Computed values

tetragonal ScZrBi (I4/mmm, no. 139), Zr-site Hf, 1 out of 10 by HSE06 => density of states N(E) averaged over approximately E_F ± 0.4 eV 0.757 states/eV per atom
gray arsenic (R3̄m, no. 166), free-standing 2D crystal, 3L by rVV10 => cleavage energy E_cl 0.61 J/m^2
tetragonal La₃TiPd₁₂ (P4/mmm, no. 123), La-site Sr (site 1 of 2), 1 out of 6 by GGA-PBEsol => energy of substitution 1.67 eV
rhombohedral As₃Se₂SCl₃ (R3, no. 146) by r²SCAN+D3(BJ) => computed E_gap 1.42 eV
NbNi14Zn (P4/mmm), Co substituting for Ni (site 4 of 5), 1 in 28 by r²SCAN => lattice parameter a 5.013 Å, cell parameter along the c axis 7.050 Å, avg. dopant–NN distance (12 neighbors) 2.531 Å, relative change in volume per atom 0.240 %
trigonal BaBi₂O₆ (P3̄1m, no. 162), O-site S, 1 out of 18 by DD-r²SCANH => computed maximum bandgap in the neighbourhood of the Fermi energy 3.000 eV, computed HOMO-LUMO energy gap ΔE_HL 3.000 eV; vs observed: undoped BaBi2O6 (P-31m): optical gap = 2.6 eV (diffuse reflectance)
trigonal Ru₄IrNi₂ (P3m1, no. 156) by r²SCAN => lattice parameter a 2.680 Å, cell parameter along the c axis 29.00 Å
hexagonal Ru₅Rh (P6̄m2, no. 187), (112̄0)-oriented surface, film thickness 5.4 Å by r²SCAN => density of states N(E) averaged over approximately E_F ± 0.2 eV 1.380 states/eV per atom
ZrNb2V3Ir2 (C2) by LDA (remark: doubtful: it includes the strain energy of another functional's geometry) => mixing energy relative to ZrNb₅Ir₂ and ZrV₅Ir₂ in the P4̄m2 structure 13.47 meV/atom
Zn2MnPN4 (Fmm2), Sn substituting for P, 1 in 4 by r²SCAN => computed HOMO-LUMO energy gap ΔE_HL 0.000 eV
Cd7Se2Te5 (R3m), neutral H interstitial, 42-atom cell by r²SCAN => largest displacement of a host atom 0.592 Å
tetragonal Ca₂SnBi₄ (I4/mmm, no. 139), neutral Ca monovacancy, vs. pure elements, 28 atoms/cell by SOGGA (remark: doubtful: it includes the strain energy of another functional's geometry) => defect formation enthalpy ΔH_f 2.44 eV